When monoclinic Li2HfZr3N6 (space group Cm, #8) is calculated with hybrid DFT (HSE06) (remark: doubtful: it includes the strain energy of another functional's geometry), the energy of mixing from LiHf2N3 and LiZr2N3 in the P-3m1 structure is 0.972 meV/atom.
We ran DFT (r2SCAN) on a neutral F vacancy (V_{F}) in cubic potassium copper fluoride (space group Pm-3m, #221) (relative to the pure elements, supercell of 40 atoms) and found that its defect formation energy is 3.21 eV.
We ran vdW-DF-cx on P substituting for S in In6Se5S (space group P3m1) (1 in 4) (remark: doubtful: it includes the strain energy of another functional's geometry) and found that its substitution energy is 1.93 eV.
When Zr substituting for Y (next to 2 Al and 6 Zn) in Y4Zn3Al (space group Pmmm) (1 in 16) is calculated with hybrid DFT (HSE06), the substitution energy is 0.53 eV.
When cubic ZrIrCoZn (110) (space group F-43m, #216) (10.8 Å thick film) is calculated with MS-PBEl (remark: doubtful: it includes the strain energy of another functional's geometry), the surface energy is 2.14 J/m².
When a neutral N vacancy (V_{N}) (next to 3 Al and 1 In) in monoclinic ordered In0.4Al0.6N (space group C2, #5) (relative to the pure elements, supercell of 30 atoms) is calculated with PET-OMAD-S (machine-learned potential), the defect formation energy is 3.34 eV.
When a neutral Rh-on-Sn antisite (Rh_{Sn}) in tetragonal Rh2PtSn (space group P4/mmm, #123) (32-atom simulation cell) is calculated with MS-PBEl, the density of states within about 0.4 eV of the Fermi level is 0.849 states/eV per atom.
We ran DD-r2SCANH on a neutral Br vacancy (V_{Br}) (6-fold site) in orthorhombic Rb2GeClBr3 (space group Immm, #71) (35-atom simulation cell) (remark: doubtful: a hybrid seldom loses a moment, so this one has probably kept a false state from its start) and found that its calculated widest gap near the Fermi level is 1.476 eV, its calculated gap between filled and empty levels is 0.000 eV, its net spin moment of the cell is 0.000 μB and its largest spin moment on one atom is 0.000 μB.
We ran WC on tetragonal SrVCoP2 (100) (space group I-4m2, #119) (5.7 Å thick film) and found that its work function is 3.00 eV.
We ran DFT (r2SCAN) on a neutral Ni-on-Sn antisite (6-fold site) in CuNi3Sn2Sb (space group Cm) (35-atom cell, from the pure elements) and found that its defect formation energy is 1.76 eV.
We ran r2SCAN+SOC on a neutral Y vacancy (V_{Y}) (next to 5 As and 1 Sb) in orthorhombic ordered YAs0.75Sb0.25 (space group Cmmm, #65) (relative to the pure elements, supercell of 32 atoms) (remark: doubtful: it includes the strain energy of another functional's geometry) and found that its defect formation energy is 6.39 eV.
We ran hybrid DFT (HSE06) on Cd4Se3Te (space group Pm) and found that its calculated widest gap near the Fermi level is 1.223 eV and its calculated gap between filled and empty levels is 1.223 eV.
When rhombohedral CoPt2Ni2 (11-20) (space group R3m, #160) (6.6 Å thick film) is calculated with DFT (r2SCAN), the net moment is 0.94 μB per atom.
When tetragonal Pd4SiP (110) (space group I41/amd, #141) (4.0 Å thick film) is calculated with MS-PBEl, the density of states within about 0.2 eV of the Fermi level is 0.504 states/eV per atom.
When tetragonal LaNiGe3 (100) (space group I4mm, #107) (4.4 Å thick film) is calculated with DFT (r2SCAN), the work function is 4.22 eV.
We ran hybrid DFT (HSE06) on tetragonal SrPtAl2Si (100) (space group I4mm, #107) (6.3 Å thick film) and found that its work function is 3.92 eV.
We ran TM on orthorhombic Mg2La2BiSbO (space group Cmcm, #63) and found that its density of states within about 0.4 eV of the Fermi level is 0.455 states/eV per atom.
We ran optB88-vdW on tetragonal ordered In0.8Ga0.2P (100) (space group I-4, #82) (13.7 Å thick film) and found that its electron affinity is 3.44 eV.
We ran WC on tetragonal Ti2FeCoSb2 (space group I-42d, #122) and found that its net moment is 0.11 μB per atom.
When tetragonal YPd2Zn4 (100) (space group P42/mnm, #136) (3.7 Å thick film) is calculated with TASK, the work function is 3.56 eV.
When a neutral Y-on-Ag antisite (Y_{Ag}) in monoclinic YAgSnTe3 (space group P21/m, #11) (relative to the pure elements, supercell of 24 atoms) is calculated with DFT-PBEsol, the defect formation energy is -0.99 eV.
When the (0001) surface of MoZn3 (space group P63/mmc) (11.1 Å film) is calculated with HSEsol, the work function is 4.58 eV.
We ran hybrid DFT (HSE06) on a P dopant on a Te site (P_{Te}) (site 2 of 5) in triclinic MgHg5SeTe5 (space group P1, #1) (substitution level 1/15) (remark: doubtful: it includes the strain energy of another functional's geometry) and found that its substitution energy is 1.49 eV.
We ran DFT-PBEsol on hexagonal Zr2Sn (space group P63/mmc, #194) and found that its elastic constant C44 is 48.09 GPa, its Poisson's ratio (Hill average) is 0.285, its longitudinal speed of sound in a polycrystal is 5.000 km/s, its transverse speed of sound in a polycrystal is 2.740 km/s and its elastic Debye temperature is 327.6 K.
We ran DFT-PBEsol on rhombohedral Ga4AlN2P3 (space group R3m, #160) and found that its elastic constant C33 is 229.8 GPa, its elastic constant C44 is 49.85 GPa, its Poisson's ratio (Hill average) is 0.285, its Vickers hardness (empirical estimate) is 7.820 GPa, its longitudinal speed of sound in a polycrystal is 6.320 km/s and its transverse speed of sound in a polycrystal is 3.467 km/s.
We ran AM05 on a neutral Sb vacancy (V_{Sb}) in cubic BaFe4Sb12 (space group Im-3, #204) (relative to the pure elements, supercell of 34 atoms) (remark: doubtful: it includes the strain energy of another functional's geometry) and found that its defect formation energy is 3.05 eV.
When Pb substituting for Al (next to 2 Al and 6 Au) in La2Au7Al3 (space group P2/m) (1 in 6) is calculated with DFT (LDA) (remark: doubtful: it includes the strain energy of another functional's geometry), the substitution energy is 1.05 eV.
We ran r2SCAN+SOC on rhombohedral Ti2GaC (11-20) (space group R-3m, #166) (4.6 Å thick film) and found that its work function is 3.68 eV.
When tetragonal TaRh5Ga4 (110) (space group P4/mmm, #123) (4.1 Å thick film) is calculated with DFT-PBEsol, the density of states within about 0.2 eV of the Fermi level is 0.561 states/eV per atom.
When a Pt dopant on a Si site (Pt_{Si}) in tetragonal tribarium silicate (space group I4/mcm, #140) (substitution level 1/4) is calculated with hybrid DFT (HSE06), the calculated widest gap near the Fermi level is 1.823 eV, the calculated gap between filled and empty levels is 1.576 eV, the net spin moment of the cell is 2 μB and the largest spin moment on one atom is 0.848 μB.
When a neutral C vacancy (next to 4 Nb and 2 Ti) in TaNb4TiC3 (space group Cm) (36-atom cell) is calculated with DFT (r2SCAN), the density of states within about 0.4 eV of the Fermi level is 0.450 states/eV per atom.
When monoclinic TaCrMo4C4 (space group P2/m, #10) is calculated with MACE-MPA-0 (machine-learned potential), the volume is 11.4 Å³ per atom.